DFT results

| crystal | case | theory | remark | result |
|---|---|---|---|---|
| uncovered (110) face of molybdenum | O atom (in CH3O; bonded to C, and to 3 Mo of the surface) of reacted Si(nPr)(OMe)3 (split into C5H13O2Si (on Mo) and CH3O (on Mo)), areal coverage of 0.65 per square nanometer | RPBE ΔSCF on r²SCAN+rVV10 geometries | not checked against measurements; other products may be lower | core-level O 1s binding-energy shift (relative to O bonded to C and Si in gaseous Si(nPr)(OMe)3, after adding the adsorbate-free surface's work function) -1.11 eV |
| pyridine adsorbed on Si(100)-(2×1), with one F on each dimer atom | coverage 0.85 per nm², reacted: its N on 1 Si, 1 of its C on 1 Si, inserted into a surface bond, and in the surface 1 Si-Si bond opened | r²SCAN+rVV10 | not checked against measurements; other products may be lower | reaction energy for chemisorption from the gas, with reaction at the surface (negative = exothermic) -0.70 eV |